Compound  Space group  Theory  Result  experiment
tetragonal F4PbSn  -  r²SCAN+rVV10  highest Γ-point phonon frequency without LO–TO splitting 438 1/cm; dominant Raman peak position (120–400 cm⁻¹ window) 147 1/cm; dS/dΩ of the strongest Raman line within 120–400 cm⁻¹ 99.5 10⁻⁹ per cm and steradian; Raman efficiency summed over all non-longitudinal modes between 120 and 400 cm⁻¹ 151.6 10⁻⁹ per cm and steradian; integrated intensity of the strongest Raman peak between 120 and 400 cm⁻¹ relative to the whole spectrum 26 %  -
MgCd7O8  P3m1  r2SCAN  net magnetization 0.00 μ_B/atom  -
tetragonal AlF4K  No. 127  HSE06  theoretical E_gap 9.54 eV  -
tetragonal F4Hg2Mg  No. 107  r²SCAN, static, by perturbation theory  static Kurtz–Perry effective NLO coefficient d_KP 4.60 pm/V; maximum co-polarised NLO coefficient d in the static limit 4.96 pm/V  -
Rb3TaO4  Pnma  HSE06, on the structure from r²SCAN+rVV10, of the electrons alone, at long wavelengths  n (HSE06) 1.593; birefringence at the HSE06 level 0.002  -
NaScSi2O6  C2/c  r2SCAN  calculated density 3.21 g cm⁻³; energy above the convex hull of competing phases -32 meV atom⁻¹; cohesive energy 6.31 eV/atom  -
tetragonal N12Na2Zn  No. 121  HSE06, on the structure from r²SCAN  high-frequency dielectric constant (HSE06) 2.53  -
monoclinic BInO2  No. 4  optB86b-vdW  theoretical E_gap 1.66 eV  -
hexagonal Ga2Sr  No. 191  phonons alone in r²SCAN, at 300 K  electronic mean free path ℓ at T = 300 K calculated with r²SCAN 8.2 nm  -
orthorhombic BiBr  No. 63  r²SCAN+rVV10  heat of formation -0.46 eV/atom  -
ThGe  Fm-3m  PBEsol  thermal pressure coefficient at 300 K (PBEsol) 1.94 MPa/K  -
cubic Au2LiSn  No. 225  r2SCAN  volume per atom 18.1 Å3/atom  -
SrGa2Si2  I4/mmm  r2SCAN  heat of formation -0.26 eV/atom  -
cubic NiPS  No. 198  r2SCAN  theoretical E_gap 0.00 eV  -
rhombohedral BaF6Sn  No. 148  HSE06  theoretical E_gap 7.87 eV  -
rhombohedral HfI6Li2  No. 148  r²SCAN+rVV10  calculated density 5.20 g cm⁻³; energy above the convex hull of competing phases -26 meV atom⁻¹; cohesive energy 3.27 eV/atom  -
rhombohedral CdK2P2Rb2  No. 166  r²SCAN+rVV10, harmonic  RMS displacement of K along one axis at 298 K (r2SCAN+rVV10) 0.176 angstrom  -
ScIBr  P-1  r²SCAN+rVV10  net magnetization 0.33 μ_B/atom  -
tetragonal F2HgTl2  No. 139  optB86b-vdW  volume per atom 23.4 Å3/atom  -
MnNi3N  Pm-3m  r2SCAN  volume per atom 10.6 Å3/atom  -
tetragonal BrLaO  No. 129  optB86b-vdW  calculated density 6.15 g cm⁻³; energy above the convex hull of competing phases -172 meV atom⁻¹  density 6.11 g/cm³ (PbFCl type, X-ray density from lattice constants, X-ray diffraction)
monoclinic Nd2O7Ti2  No. 4  r2SCAN  clamped-ion dielectric permittivity ε(∞) 5.08; lowest zone-center optical phonon frequency 60 1/cm; ω_max(Γ) with LO–TO splitting 846 1/cm; average frequency ω_avg of the polar lattice vibrations 141 1/cm  -
Sr2BiVO6  Cmc21  r²SCAN, averaged at 300 K  direction-averaged hole mass 4.68 m_e  -
antiperovskite Nd3PbN  Pm-3m  PBEsol  full-QHA α_V/3 at 300 K (PBEsol) 9.7 ×10⁻⁶ K⁻¹; fraction of the positive expansion contribution compensated by NTE modes (mode Grüneisen parameter γ_i < 0) at 300 K, calculated with PBEsol 0.0 %  -